First-principles data

CdZnO$_{2}$ (P3m1), Bi$_{\mathrm{Cd}}$, sublattice concentration 1/9 / PBE (remark: doubtful: it includes the strain energy of another functional's geometry) / substitution energy: 0.9 eV
Zr2O2TeS (P21), Br substituting for S, 1 in 4 / r2SCAN (remark: doubtful: it includes the strain energy of another functional's geometry) / substitution energy: 1.4 eV
MoSeTe (P-6m2), Sb$_{\mathrm{Te}}$, sublattice concentration 1/8 / PET-MAD-S 1.6+D3(BJ) (machine-learned potential) / substitution energy: 0.6 eV
CdSnSb$_{2}$ (R3m), In$_{\mathrm{Cd}}$, sublattice concentration 1/7 / MACE-MPA-0 (machine-learned potential) / substitution energy: -0.1 eV
B1 niobium carbide, Sn$_{\mathrm{Nb}}$, sublattice concentration 1/16 / PBEsol / substitution energy: 5.6 eV
TiSiC2 (P3m1), N substituting for C (site 2 of 6), 1 in 24 / r2SCAN / substitution energy: -2.5 eV
rhombohedral BiAlO$_{3}$, Ge$_{\mathrm{Bi}}$, sublattice concentration 1/8 / LDA (remark: doubtful: it includes the strain energy of another functional's geometry) / substitution energy: 0.8 eV
ThPt$_{2}$ (Fd-3m), La$_{\mathrm{Th}}$, sublattice concentration 1/8 / r2SCAN+SOC (remark: doubtful: it includes the strain energy of another functional's geometry) / substitution energy: -0.2 eV
HfZrSe$_{2}$Te$_{2}$ (P3m1), As$_{\mathrm{Se}}$ (next to 3 Hf), sublattice concentration 1/8 / PBE+D3(BJ) / substitution energy: 1.5 eV
stannite Cu2MnSnS4 (I-42m), Cd substituting for Cu, 1 in 8 / PBEsol / substitution energy: 0.0 eV
HfZrCN (R3m), Mo$_{\mathrm{Hf}}$, sublattice concentration 1/7 / PET-MAD-S 1.6 (machine-learned potential) / substitution energy: 2.6 eV
Nb$_{2}$AsP (P1), Ti$_{\mathrm{Nb}}$ (site 2 of 4), sublattice concentration 1/12 / LDA (remark: doubtful: it includes the strain energy of another functional's geometry) / substitution energy: -0.1 eV
L12 LaTl$_{3}$, Hg$_{\mathrm{Tl}}$, sublattice concentration 1/24 / PBEsol / substitution energy: 0.0 eV
LiGaS2 (R3m), Hg substituting for Li, 1 in 7 / PBE+D3 (remark: doubtful: it includes the strain energy of another functional's geometry) / substitution energy: 2.7 eV
Si$_{5}$GeN$_{8}$ (Pm), O$_{\mathrm{N}}$ (site 1 of 8), sublattice concentration 1/16 / PBEsol (remark: doubtful: it includes the strain energy of another functional's geometry) / substitution energy: 0.1 eV
rock-salt lead selenide (Fm-3m), P$_{\mathrm{Se}}$, sublattice concentration 1/16 / r2SCAN / substitution energy: 2.0 eV
SnGe$_{2}$Si$_{5}$ (P3m1), Sb$_{\mathrm{Ge}}$ (next to 1 Ge and 3 Si), sublattice concentration 1/8 / r2SCAN / substitution energy: 0.9 eV
Cs$_{4}$Cl$_{3}$Br (Pmmm), I$_{\mathrm{Br}}$, sublattice concentration 1/4 / PBE+D3 (remark: doubtful: it includes the strain energy of another functional's geometry) / substitution energy: 0.6 eV
MgAl2TiO6 (P-3m1), Li substituting for Mg, 1 in 4 / PBEsol / substitution energy: 4.0 eV
zinc-blende gallium nitride, P$_{\mathrm{N}}$, sublattice concentration 1/16 / SevenNet-l3i5 (machine-learned potential) / substitution energy: 2.5 eV
wurtzite LiF (P63mc), O substituting for F, 1 in 18 / SevenNet-l3i5 (machine-learned potential) / substitution energy: 4.3 eV
VSe2 (P-3m1), As substituting for Se, under +1.5% of biaxial strain in the (0001) plane, 1 in 16 / PBE+D3(BJ) / substitution energy: 1.0 eV
Ca$_{2}$NCl (calcium nitride chloride) (R-3m), Si$_{\mathrm{N}}$, sublattice concentration 1/7 / r2SCAN / substitution energy: 4.3 eV
In3GaGeTe5 (C2), Bi substituting for Te (site 5 of 5), 1 in 15 / r2SCAN / substitution energy: 0.7 eV
HfZrTi$_{2}$O$_{8}$ (Imm2), Nb$_{\mathrm{Ti}}$ (site 1 of 2), sublattice concentration 1/6 / PBE / substitution energy: 1.4 eV
CsRb$_{3}$ (Fm-3m), Sr$_{\mathrm{Cs}}$, sublattice concentration 1/8 / PBEsol / substitution energy: 0.6 eV
double perovskite Ba$_{2}$ScNbO$_{6}$, Ti$_{\mathrm{Sc}}$, sublattice concentration 1/4 / SCAN (remark: doubtful: it includes the strain energy of another functional's geometry) / substitution energy: 1.6 eV
Pd$_{5}$InAs (P4/mmm), Ga$_{\mathrm{As}}$, sublattice concentration 1/4 / PET-MAD-S 1.6 (machine-learned potential) / substitution energy: -0.2 eV
InGa$_{2}$AlO$_{6}$ (R3), Hg$_{\mathrm{Al}}$, sublattice concentration 1/4 / revPBE (remark: doubtful: it includes the strain energy of another functional's geometry) / substitution energy: 7.9 eV
Mg$_{2}$ZnO$_{3}$ (P2/m), Li$_{\mathrm{Zn}}$, sublattice concentration 1/8 / PET-OMat-S (machine-learned potential) / substitution energy: -1.1 eV
ZrNCl (zirconium nitride chloride), Se$_{\mathrm{Cl}}$ in a sheet, sublattice concentration 1/8 / MACE-MPA-0 (machine-learned potential) / substitution energy: 1.8 eV
PbSnSe$_{2}$ (R-3m), Ga$_{\mathrm{Pb}}$, sublattice concentration 1/7 / MACE-MPA-0 (machine-learned potential) / substitution energy: 0.6 eV